Computed values

When LaPd₂Al₉ intermetallic (I4₁/amd) is calculated with r2SCAN, the 5d-projected electron count per La site in the occupied bands is 2.3, the occupied La 5d band centre relative to EF is -2.71 eV, the 4f-projected electron count per La site in the occupied bands is 0.2, the occupied La 4f band centre relative to EF is -1.25 eV, the 4d-projected electron count per Pd site in the occupied bands is 9.3 and the occupied Pd 4d band centre relative to EF is -4.71 eV. We ran r2SCAN+U on CaBiMn₂O₆ (calcium bismuth manganese oxide) (Pmn2₁) and found that its 2p-projected electron count per O site in the occupied bands is 5.1 and its occupied O 2p band centre relative to EF is -3.72 eV. We ran r2SCAN on Zr2MoIr (Fm-3m) and found that its 4d-projected electron count per Zr site in the occupied bands is 3.0, its occupied Zr 4d band centre relative to EF is -2.15 eV, its 4d-projected electron count per Mo site in the occupied bands is 5.5, its occupied Mo 4d band centre relative to EF is -1.25 eV, its 5d-projected electron count per Ir site in the occupied bands is 7.9 and its occupied Ir 5d band centre relative to EF is -3.06 eV. When La₂Y₃Ir₂ intermetallic (C2/m) is calculated with r2SCAN, the 5d-projected electron count per La site in the occupied bands is 2.3, the occupied La 5d band centre relative to EF is -1.78 eV, the 4f-projected electron count per La site in the occupied bands is 0.2, the occupied La 4f band centre relative to EF is -1.90 eV, the 4d-projected electron count per Y site in the occupied bands is 1.9 and the occupied Y 4d band centre relative to EF is -1.92 eV. We ran r2SCAN+rVV10 on BaPtSb (barium platinum antimonide) (I4₁md) and found that its 5p-projected electron count per Ba site in the occupied bands is 6.0, its occupied Ba 5p band centre relative to EF is -13.24 eV, its 5d-projected electron count per Pt site in the occupied bands is 9.3, its occupied Pt 5d band centre relative to EF is -2.83 eV, its 5s-projected electron count per Sb site in the occupied bands is 1.7 and its occupied Sb 5s band centre relative to EF is -9.40 eV. We ran r2SCAN+U on cobalt(III) phosphate (Pca2₁) and found that its 3d-projected electron count per Co site in the occupied bands is 6.8, its mean energy of the filled cobalt 3d states measured from the valence band edge is -4.30 eV, its 3p-projected electron count per P site in the occupied bands is 1.0, its mean energy of the filled phosphorus 3p states measured from the valence band edge is -5.01 eV, its 2p-projected electron count per O site in the occupied bands is 5.1 and its mean energy of the filled oxygen 2p states measured from the valence band edge is -2.82 eV. We ran r2SCAN on Na₃UNp₂S₆ (sodium uranium neptunium sulfide) (C2/m) and found that its 3p-projected electron count per S site in the occupied bands is 4.7 and its mean energy of the filled sulfur 3p states measured from the valence band edge is -3.74 eV. When ZnBiO₂F (P2₁/m) is calculated with r2SCAN+rVV10, the 2p-projected electron count per O site in the occupied bands is 5.1, the mean energy of the filled oxygen 2p states measured from the valence band edge is -2.70 eV, the 2p-projected electron count per F site in the occupied bands is 5.7 and the mean energy of the filled fluorine 2p states measured from the valence band edge is -3.53 eV.